First-principles data

a-InGaZnO$_4$ (low density, 5.24 g/cc), O atom (bonded to 1 In and 2 Ga at 1.87 to 2.07 Å), defect-free, melt-quenched sample 6 / HSE06 on r2SCAN geometries (remark: such values missed their lab check; a learned potential made the glass) / ¹⁷O C_Q 5.10 MHz